L12 GeNi3, pressurized to 12 GPa | PBEsol | V/N: 10.4 Å3/atom
KAs4O6Br (space group P6/mmm), on the lattice of KAs4O6Cl | r2SCAN | orientationally averaged effective hole mass (harmonic average): 1.053 m₀